Calculated properties

Q: What does PBEsol give for the band of the symmetric C-H stretch of CH3 bonded to O (3 modes per cell) at the reacting site after the step O-H* + Si(nPr)(OMe)3 → O-Si(OMe)3* + C3H8 on SiO2 (amorphous, surface OH: 4.1 nm⁻²) (1.5 nm² per periodic cell) (remark: not checked against measurements; one small patch, and a learned potential made the glass; the product may have lower forms; rough, from few k-points)?
A: The infrared intensity (per cell, summed over both in-plane directions) is 130 km/mol.

Q: What does PBEsol give for the band of the scissor of GeH2 bonded to Ge (mixed with the scissor of GeH2 bonded to two Ge; one mode per cell) at the reacting site after the step Ge2H6(g) → Ge2H5* + H* (at the two atoms of one dimer (bare Ge and bare Ge)) on clean, 2×1-reconstructed (001) face of silicon (2.4 nm² per periodic cell) (remark: not checked against measurements; the product may have lower forms; rough, from few k-points)?
A: The infrared intensity (per cell, summed over both in-plane directions) is 210 km/mol.

Q: What does r²SCAN+rVV10 give for the band of the symmetric Hf-O stretch of O bonded to two Al and Hf (mixed with the skeletal bend at Al bonded to six O; bend of OH bonded to two Al and Hf; one mode per cell) at the reacting site before the step O-H* + (O)2HfCl2* → (O)3HfCl* + HCl (earlier: HfCl4 binds at O-H and loses Cl as HCl, then the grafted group loses Cl as HCl to another O-H) on hydroxylated α-Al2O3(0001), with 15.3 bridging OH per nm² (1.4 nm² cell) (remark: not checked against measurements)?
A: The infrared intensity (per cell, field normal to the surface) is 43 km/mol.

Task: estimate the r²SCAN+rVV10 result for the band of the skeletal bend at C bonded to Co, Ir and O (mixed with the skeletal bend at Co bonded to six C and three Ir; skeletal bend at Ir bonded to C, Co and 9 Ir; the 2nd highest in wavenumber of 3 such; one mode per cell) at the reacting site after the step CoCp(CO)2 → Co(C5H5)(CO)* + CO* on bare (111)-oriented Ir (1.0 nm² per periodic cell) (remark: not checked against measurements; the product may have lower forms).
Answer: infrared intensity (per cell, field normal to the surface) 0.0 km/mol

Q: What does PBEsol give for the band of the skeletal bend at C bonded to three C and Hf (mixed with the skeletal bend at CH bonded to two C and Hf; the higher in wavenumber of 2 such; 3 modes per cell) at the reacting site after the step N-H* + Hf(MeCp)2Me(OMe) → N-Hf(MeCp)2(OMe)* + CH4 on β-Si3N4(0001) with 6.0 NH2 and 6.0 NH per nm² (1.5 nm² cell) (remark: not checked against measurements; the product may have lower forms)?
A: The infrared intensity (per cell, field normal to the surface) is 2.6 km/mol.

Q: What does PBEsol give for the band of the rock of CH3 bonded to Al (the lower in wavenumber of 2 such; one mode per cell) at the reacting site after the step AlMe2(OiPr) → AlMe(OiPr)* + Me* on bare Ru(0001) (1.0 nm² cell) (remark: not checked against measurements; the product may have lower forms)?
A: The infrared intensity (per cell, field normal to the surface) is 0.2 km/mol.

Task: estimate the r²SCAN+rVV10 result for the band of the Ga-O stretch of O bonded to Ga and Mo (mixed with the Mo-O stretch of O bonded to Ga and Mo; one mode per cell) at the reacting site before the step O-H* + O-MoO2Cl* → (O)2MoO2* + HCl (earlier: MoO2Cl2 binds at O-H and loses Cl as HCl) on InGaZnO4 (amorphous, surface OH: 6.9 nm⁻²) (1.2 nm² per periodic cell) (remark: not checked against measurements; one small patch, and a learned potential made the glass; less sure, as it couples to atoms that were held).
Answer: infrared intensity (per cell, field normal to the surface) 4.9 km/mol

Q: What does r²SCAN+rVV10 give for the band of the Si-O stretch of O bonded to Hf and Si (one mode per cell) at the reacting site after the step O-H* + Si(nPr)Cl3 → O-Si(nPr)Cl2* + HCl on hydroxylated monoclinic HfO2(-111), with 2.3 terminal OH and 2.3 bridging OH per nm² (1.3 nm² cell) (remark: not checked against measurements; the product may have lower forms)?
A: The infrared intensity (per cell, field normal to the surface) is 78 km/mol.

Q: What does r²SCAN+rVV10 give for the band of the torsion of OH bonded to Si (mixed with the motion of the slab's own bonds; 3 modes per cell) at the reacting site before the step O-H* + HfCl4 → O-HfCl3* + HCl on OH-functionalized 4H-SiC(0001) with one group per top-layer Si atom (1.0 nm² per periodic cell) (remark: not checked against measurements; an idealized termination; less sure, as it couples to atoms that were held)?
A: The infrared intensity (per cell, field normal to the surface) is 0.1 km/mol.

Q: What does PBEsol give for the band of the torsion of OH bonded to Si (2 modes per cell) at the reacting site after the step O-H* + MoO2Cl2 → O-MoO2Cl* + HCl on Si0.5Ge0.5(100), with OH on each dimer's Si and H on its Ge, on alternate sides of the row (1.2 nm² cell) (remark: not checked against measurements; one random arrangement of the alloy; the product may have lower forms)?
A: The infrared intensity (per cell, field normal to the surface) is 3.0 km/mol.